Calculated properties

[DFT (PBEsol)] FeLaNSn (P4/nmm, #129), ferromagnetic (001) planes stacked antiferromagnetically: electronic DOS in a window of about ±0.4 eV centered on the Fermi energy = 0.445 states/eV per atom, largest single-site spin moment (m_max) = 2.190 Bohr magnetons, ΔE relative to the FM-initialized calculation = 1.48 meV per Fe atom